Cs2PdF6 in Fm-3m, Ag-on-Pd substitution (AgPd), site fraction 1/4; PBEsol; net spin magnetic moment per cell 1 Bohr magnetons; maximum site-projected spin moment 0.411 Bohr magnetons
antifluorite sodium selenide, Cd-on-Na substitution (CdNa), site fraction 1/32; PBE (remark: doubtful: the moment doesn't fit the electron count, so bands are partly filled on this k-mesh); net spin magnetic moment per cell 0.750 Bohr magnetons; maximum site-projected spin moment 0.139 Bohr magnetons
Al5PAs4 in R3m, S-on-P substitution (SP), site fraction 1/4; LAK (remark: doubtful: the moment doesn't fit the electron count, so bands are partly filled on this k-mesh); net spin magnetic moment per cell 0.588 Bohr magnetons; maximum site-projected spin moment 0.032 Bohr magnetons
AlN in F-43m, C substituting for N, 1 in 27; AM05; net spin magnetic moment per cell 0.999 Bohr magnetons; maximum site-projected spin moment 0.281 Bohr magnetons
germanium phosphide, Si-on-P substitution (SiP) (site 1 of 3) in a sheet, site fraction 1/18; PBE; net spin magnetic moment per cell 1 Bohr magnetons; maximum site-projected spin moment 0.630 Bohr magnetons
beta-GaS in P63/mmc, As substituting for S, 1 in 16; optB88-vdW (remark: doubtful: the moment doesn't fit the electron count, so bands are partly filled on this k-mesh); net spin magnetic moment per cell 0.563 Bohr magnetons; maximum site-projected spin moment 0.124 Bohr magnetons
LiAuS in Fddd, neutral S antisite on the Au site (SAu), 24 atoms/cell; PBEsol; net spin magnetic moment per cell 0.969 Bohr magnetons; maximum site-projected spin moment 0.209 Bohr magnetons
Rb2PtS2 in Immm, Au-on-Pt substitution (AuPt), with 14.3% gold; PBE; net spin magnetic moment per cell 1 Bohr magnetons; maximum site-projected spin moment 0.265 Bohr magnetons
MgSiO3 in R3c, neutral Mg vacancy, 40-atom cell; LDA; net spin magnetic moment per cell 2 Bohr magnetons; maximum site-projected spin moment 0.253 Bohr magnetons
beta-silicon nitride, neutral N vacancy (VN) (site 1 of 2), 28 atoms/cell; PBEsol (remark: doubtful); net spin magnetic moment per cell 0.276 Bohr magnetons; maximum site-projected spin moment 0.042 Bohr magnetons
Cs2HF in R-3m, neutral Cu interstitial, 28-atom cell; PBEsol (remark: doubtful: the moment doesn't fit the electron count, so bands are partly filled on this k-mesh); net spin magnetic moment per cell 0.852 Bohr magnetons; maximum site-projected spin moment 0.025 Bohr magnetons
Al2PAs in R3m, Ge-on-P substitution (GeP) (site 1 of 2), site fraction 1/8; PBEsol (remark: doubtful: the moment doesn't fit the electron count, so bands are partly filled on this k-mesh); net spin magnetic moment per cell 0.548 Bohr magnetons; maximum site-projected spin moment 0.109 Bohr magnetons